Computed values

DFT (r2SCAN) run on Ti5NbO12 in C2/m, #12, neutral vacant O site (site 1 of 5), 36-atom host supercell, chemical potentials taken from the elemental phases (remark: doubtful) finished: defect formation enthalpy ΔHf = 5.58 eV